Computed values

Task: estimate the transition-state theory on HSE06-D3(BJ)//r2SCAN+rVV10 result for the reaction N-H* + MoO2(acac)2 → N-MoO2(acac)* + Hacac (MoO2(acac)2 = bis(acetylacetonato)dioxomolybdenum) at a full inhibitor layer of acetic acid (bound by AcOH + NH2* → C2H3O2* + NH3; 4.3 per nm²), less one molecule per cell, on amorphous Si3N4 with 4.3 NH2 and 4.3 NH per nm² (1.16 nm² cell, gas at 10 Pa) (remark: not checked against measurements; crowded by its periodic images; its edge-sharing tetrahedra may be unusually reactive; one patch of a glass that a learned potential made; the slab has a lower form; with estimated vibrations).
Answer: log10 of the net rate per site in s⁻¹, ignoring competing reactions (150 °C) -8.9, log10 of the net rate per site in s⁻¹, ignoring competing reactions (250 °C) -7.9 and log10 of the net rate per site in s⁻¹, ignoring competing reactions (350 °C) -7.3

Task: estimate the PBEsol on HSE06 geometries result for a vacancy of O next to a vacancy of O in monoclinic HfO2 [P21/c] (charge +1, spin 1/2, on the O site with 4 Hf at a mean 2.20 Å and the O site with 3 Hf at a mean 2.08 Å, about C1 symmetry, nucleus: Hf with 7 O at 2.04 to 2.25 Å, 3.39 Å from the atom with the most spin).
Answer: net spin on the atom (in its Voronoi cell) 0.006 electrons

Q: What does r²SCAN give for a Ga atom (bonded to 4 O at 1.82 to 1.97 Å) in amorphous In-Ga-Zn-O (In:Ga:Zn = 2:2:1) (no defects, quench #4) (remark: such values missed their lab check; a learned potential made the glass)?
A: The quadrupole coupling C_Q of ⁷¹Ga is 31.0 MHz and the field-gradient asymmetry η is 0.70.

Task: estimate the scalar-relativistic r2SCAN result for an isolated neutral Ru–W atom pair (best candidate found for the electronic ground state).
Answer: energy of the next electron configuration found above the lowest (0.4 Å apart) 0.77 eV, energy of the next electron configuration found above the lowest (0.45 Å apart) 0.11 eV, energy of the next electron configuration found above the lowest (0.5 Å apart) 0.35 eV, energy of the next electron configuration found above the lowest (0.6 Å apart) 0.06 eV, energy of the next electron configuration found above the lowest (0.7 Å apart) 0.87 eV and energy of the next electron configuration found above the lowest (0.8 Å apart) 0.19 eV

Q: What does r²SCAN give for an In atom (bonded to 6 O at 2.10 to 2.24 Å) in amorphous-phase InGaZnO₄ (no defects, quench #3) (remark: such values missed their lab check, which had only other elements; a learned potential made the glass)?
A: The quadrupole coupling C_Q of ¹¹⁵In is -143 MHz and the field-gradient asymmetry η is 0.14.

Q: What does r²SCAN give for an In atom (neighbours O at 2.07, 2.15, 2.20, 2.20, 2.24 and 2.29 Å; nearest metal In at 3.00 Å; 3.66 Å from the defect) at an O vacancy (charge +1; the missing O was bonded to 2 In and 2 Zn; nearest metals In at 1.8 Å, Zn at 2.3 Å, Zn at 2.6 Å, In at 2.6 Å and Zn at 3.3 Å) in a-In-Zn-O (cation ratio In:Zn = 2:1) (remark: a learned potential made the glass; it may ionize in a larger cell; this form is never the stable one in HSE06)?
A: The net s spin on the atom (in its PAW sphere) is 0.004 electrons, the net p spin on the atom (in its PAW sphere) is 0.003 electrons and the net d spin on the atom (in its PAW sphere) is 0.002 electrons.

Task: estimate the ωB97M-V//ωB97X-D3(BJ) result for the gas-phase dissociative ionization e⁻ + HfF2(NMe2)2 → HfF2(NMe2) + NMe2⁺ + 2 e⁻ (remark: not checked against measurements; a ground state's spin is unsure; the ion is taken intact, though it has a lower isomer).
Answer: thermochemical threshold energy at 0 K 12.86 eV

Q: What does HSE06+rVV10 on r2SCAN+rVV10 geometries give for one Sc atom on defect-free freestanding single-layer 1T-ZrS₂ (as adsorbed, periodic sheet model with 48 atoms) (remark: the spin state depends on the k-mesh)?
A: The highest filled level relative to the vacuum (on the atom's side) is -4.74 eV and the lowest empty level relative to the vacuum (on the atom's side) is -4.22 eV.

Task: estimate the r2SCAN ΔSCF on r2SCAN+rVV10 geometries result for a C atom (bonded to H, C and N; one of 2 alike) of intact adsorbed 1,3-dimethylimidazol-2-ylidene on uncovered (111) face of copper (areal coverage of 1.14 per square nanometer) (remark: its lab check passed, but had no case like this; the hole is probably overscreened in this small cell; a charge-transfer final state, so the main line may lie higher).
Answer: core-level C 1s binding energy (from the Fermi level, calibrated to one measured line) 286.18 eV

Q: What does r2SCAN-D4//ωB97X-D3(BJ) give for dissociative attachment (e + VF → V⁻ + F, gas phase) (remark: not checked against measurements)?
A: The thermochemical threshold energy at 0 K is 5.32 eV.

Task: estimate the r²SCAN result for an H on metal at interstitial H (charge -1) in amorphous In-Ga-Zn-O (In:Ga:Zn = 2:1:1) (remark: such values missed their lab check, which had only other elements; a learned potential made the glass; some sites include a lasting rearrangement of the glass; most sites probably have a lower form).
Answer: size of the quadrupole coupling C_Q of ²H (mean over the 5 sites where it's bonded to 1 In and 1 Ga) 0.052 MHz and size of the quadrupole coupling C_Q of ²H (mean over the 5 sites where it's bonded to 1 In and 1 Zn) 0.058 MHz

Task: estimate the PBEsol result for a substitutional Cl dopant (ClC) in diamond (C) (q = -1, 2 unpaired spins) (remark: from a small supercell, whose images affect the defect strongly).
Answer: distance from Cl to C (the 2 nearest C) 1.73 Å and distance from Cl to C (the 3rd to 4th nearest C) 2.05 Å

Q: What does PBEsol give for polar orthorhombic (Pca21) Hf0.5Zr0.5O2 with Y on 6.25% of the cation sites and compensating vacancies on 1.56% of the O sites ((111) film at -1% biaxial strain, one quasi-random Hf15Zr15Y2O63 cell, single domain, axis 1 the long one and 3 along the polarization as counted from fluorite) (remark: not checked against measurements)?
A: The piezoelectric constant e33 is -1.42 C/m², the piezoelectric constant e31 is -0.98 C/m², the piezoelectric constant e32 is -1.47 C/m², the piezoelectric constant e15 is -0.13 C/m² and the piezoelectric constant e24 is 0.73 C/m².

Q: What does optB88-vdW//rev-vdW-DF2 give for loss of one H atom from adsorbed CH₂CHCHCH to the surface, forming CHCHCHCH* and H*, on Al-terminated CuAl₂(001) (θ phase) (remark: not checked against measurements)?
A: The reaction energy (each species adsorbed separately) is 0.57 eV.

Task: estimate the r2SCAN+rVV10 result for the reaction C4H12NSi* + H2 → C4H13NSi + H* at a full inhibitor layer of bis(dimethylamino)dimethylsilane (bound by SiMe2(NMe2)2 + H* → SiC4H12N* + C2H7N; 2.1 per nm²) on amorphous SiO2 with 4.1 OH per nm² (1.45 nm² cell) (remark: one patch of a glass that a learned potential made; the slab has a lower form).
Answer: Si-H distance at the transition state (a bond that the reaction forms) 1.82 Å, H-O distance at the transition state (a bond that the reaction forms) 1.44 Å, H-H distance at the transition state (a bond that the reaction breaks) 0.85 Å, Si-O distance at the transition state (a bond that the reaction breaks) 2.34 Å, lower bound on the transition state's imaginary frequency 644 cm-1 and zero-point correction to the transition-state energy (relative to the separated reactants) 0.12 eV

Q: What does binary-encounter-Bethe (BEB) theory on Hartree-Fock orbitals with an ωB97M-V threshold give for gaseous TeF4 (name: tellurium tetrafluoride) (remark: not checked against measurements)?
A: The total electron-impact ionization cross section at 200 eV is 6.40 Å², the total electron-impact ionization cross section at 500 eV is 4.25 Å² and the total electron-impact ionization cross section at 1000 eV is 2.71 Å².

Q: What does r²SCAN give for O on N's site next to Sn on Ga's site in wurtzite GaN [P63mc] (charge 0, atom: Ga with 1 O at 1.91 Å and 3 N at 1.94 to 1.95 Å, 1.9 Å from the defect)?
A: The Bader charge of Ga (ground state) is 1.64 e and the change in the Bader charge of Ga (from the perfect crystal) is 0.03 e.

Task: estimate the HSE06 (partly with r2SCAN force constants) + T-matrix and Boltzmann transport result for V on Si's site in 3C-SiC [F-43m] (charge +1, no free-carrier scattering) (remark: the same calculation in r2SCAN missed its lab check on dopants that give free carriers; the defect's scattering is probably a little low; may not be converged in the phonon mesh; from a small supercell, whose images affect the defect strongly).
Answer: threshold defect concentration (lowering the lattice thermal conductivity at 300 K by 10%) 7.5e+18 cm⁻³ and threshold defect concentration (lowering the lattice thermal conductivity at 300 K by 50%) 1.4e+20 cm⁻³

Task: estimate the r²SCAN result for rhombohedral InGaZnO₄ (R3m) with W substituting for 25% of the Ga (3.1×10²¹ dopants per cm³) (crystal with Ga and Zn in separate layers, periodic array of neutral dopants, at the undoped r2SCAN lattice, site symmetry m) (remark: not checked against measurements; another form is close in energy, and other methods may prefer it).
Answer: mean nearest-neighbor distance of W 2.018 Å, shortest nearest-neighbor distance of W 1.907 Å, longest nearest-neighbor distance of W 2.057 Å, displacement of W from the lattice site 0.29 Å, magnetic moment per dopant 2.6 μB and mean nearest-neighbor distance of the replaced atom in the undoped host 1.932 Å

Task: estimate the HSE06 result for an As-for-O substitution (AsO) in alpha-Al₂O₃ (charge-state-specific ground-state geometry) (remark: not checked against measurements).
Answer: transition level above valence band (0/-1) 4.66 eV, pressure coefficient of the transition level's height above the valence band (0/-1) 19 meV/GPa and pressure coefficient of the transition level's depth below the conduction band (0/-1) 32 meV/GPa

Q: What does r2SCAN+rVV10 give for a 2-atom Ag cluster on bare NiSi(010), in the setting Pnma, whose b is the shortest axis (lowest energy found, reactions with the surface allowed) (remark: this method missed its lab check; may include a change of the surface itself; it reacts with the surface, and a lower structure may well be missing; the thin slab distorts; the surface is metastable, as it has a lower form)?
A: The binding energy per atom against isolated adatoms (positive if bound) is 0.03 eV, the energy per atom relative to the bulk metal is 0.02 eV and the binding energy per atom against free atoms (positive if bound) is 3.15 eV.

Q: What does ωB97M-V//ωB97X-D3(BJ) give for anion dissociation (As(O)H⁻ → AsH + O⁻, gas phase) (remark: not checked against measurements)?
A: The dissociation energy at 0 K is 4.40 eV.

Q: What does ωB97M-V//ωB97X-D3(BJ) give for gaseous RuF2Cl (name: chlorodifluororuthenium) (remark: not checked against measurements; a ground state's spin is unsure)?
A: The adiabatic ionization energy is 10.46 eV.

Q: What does HSE06 give for Pca2_1 HfO₂:(La,Si) with 6.25% La and 3.12% Si on the cation sublattice and 1.56% charge-compensating V_O on the O sublattice (fully relaxed Hf₂₉La₂SiO₆₃ supercell, one special quasi-random structure) (remark: a more distorted form of the stress-free polar phase is lower)?
A: The mean static permittivity (at fixed strain) is 22.5, the static permittivity along the long axis a (at fixed strain) is 19.0, the static permittivity along b (at fixed strain) is 24.5 and the static permittivity along the polar axis c (at fixed strain) is 23.9.